First-principles data

* GaAuSe2 [P42/m, no. 84], CB electrons: r2SCAN + spin-orbit coupling (S²σ/τ)_max at T = 300 K subject to abs(S) ≥ 100 μV/K 3.7 ×10¹⁰ W/(m K² s), (S²σ/τ)_max at T = 600 K subject to abs(S) ≥ 100 μV/K 15 ×10¹⁰ W/(m K² s)
* NbCuO3 [C2/m, no. 12], CB electrons: r2SCAN + spin-orbit coupling (remark: The undoped crystal's own electrons and holes change the coefficient by 10 μV/K or more up to 10¹⁸ per cm³ at 900 K, and the second set's often at heavier doping and lower temperature too. Those values hang on the gap, and on giving electrons and holes the same relaxation time. r2SCAN usually makes a gap too narrow. HSE06 gives these bands a gap of 2.19 eV) maximum power factor divided by relaxation time at 300 K 14 ×10¹⁰ W/(m K² s), maximum power factor divided by relaxation time at 600 K 13 ×10¹⁰ W/(m K² s), maximum power factor divided by relaxation time at 900 K 11 ×10¹⁰ W/(m K² s)
* Ni2In-type BaH2, mobile holes (h⁺): r2SCAN + spin-orbit coupling maximum power factor divided by relaxation time at 300 K 5.5 ×10¹⁰ W/(m K² s), maximum power factor divided by relaxation time at 600 K 13 ×10¹⁰ W/(m K² s), maximum power factor divided by relaxation time at 900 K 22 ×10¹⁰ W/(m K² s)
* CuScW2O8 [P-1], electrons: HSE06 + spin-orbit coupling maximum power factor divided by relaxation time at 300 K 12 ×10¹⁰ W/(m K² s), maximum power factor divided by relaxation time at 600 K 25 ×10¹⁰ W/(m K² s), maximum power factor divided by relaxation time at 900 K 29 ×10¹⁰ W/(m K² s)